Simulation summary

Within r2SCAN and r2SCAN+rVV10, ordered Mg0.25Cd0.75Te (P-43m, #215) is found to have a largest Pockels coefficient of 5.28 pm/V, a largest n3r of 91.4 pm/V, a largest n3r over the permittivity along the field of 9.65 pm/V and a refractive index of 2.587.
Cu3NbTe2S2 (Cmm2, #35) was studied in r2SCAN, where its largest Pockels coefficient equals 1.84 pm/V, its largest n3r equals 39.8 pm/V and its largest n3r over the permittivity along the field equals 4.59 pm/V.
AsSeS (P21, #4) was studied in r2SCAN and r2SCAN+rVV10, where its largest Pockels coefficient equals 3.35 pm/V, its largest n3r equals 54.1 pm/V and its largest n3r over the permittivity along the field equals 6.42 pm/V.
BaSO3 (Pm) was studied in r2SCAN, where its largest Pockels coefficient equals 1.99 pm/V, its largest n3r equals 9.83 pm/V and its largest n3r over the permittivity along the field equals 1.23 pm/V.
Within r2SCAN, ordered Ge0.5Si0.5S2 (I-4, #82) is found to have a largest Pockels coefficient of 4.34 pm/V, a largest n3r of 50.7 pm/V and a largest n3r over the permittivity along the field of 6.72 pm/V.
Zn3Al2Se6 (R3, #146) was studied in r2SCAN, where its largest Pockels coefficient equals 1.87 pm/V, its largest n3r equals 26.8 pm/V and its largest n3r over the permittivity along the field equals 2.91 pm/V.
La4Zr3O12 (P1, #1) was studied in r2SCAN, where its largest Pockels coefficient equals 8.05 pm/V, its largest n3r equals 74.5 pm/V and its largest n3r over the permittivity along the field equals 2.66 pm/V.
Within r2SCAN, CaLaNS (R3m) is found to have a largest Pockels coefficient of 3.24 pm/V, a largest n3r of 52.1 pm/V and a largest n3r over the permittivity along the field of 2.70 pm/V.
Within r2SCAN and r2SCAN+rVV10, LiTcO4·3H2O (P63mc) is found to have a largest Pockels coefficient of 0.82 pm/V, a largest n3r of 3.90 pm/V and a largest n3r over the permittivity along the field of 0.75 pm/V.
In experiments on SiC (F-43m), the refractive index is 2.647 (β, at 589 nm). Within r2SCAN, 3C-carborundum is found to have a largest Pockels coefficient of 0.55 pm/V, a largest n3r of 9.23 pm/V, a largest n3r over the permittivity along the field of 0.94 pm/V and a refractive index of 2.554.
silicon monotelluride (Cmc21, #36) was studied in r2SCAN and r2SCAN+rVV10, where its largest Pockels coefficient equals 28.6 pm/V, its largest n3r equals 1059 pm/V and its largest n3r over the permittivity along the field equals 66.5 pm/V.
MgGaAlTe3Se (P1, #1) was studied in r2SCAN and r2SCAN+rVV10, where its largest Pockels coefficient equals 5.97 pm/V, its largest n3r equals 108 pm/V and its largest n3r over the permittivity along the field equals 11.5 pm/V.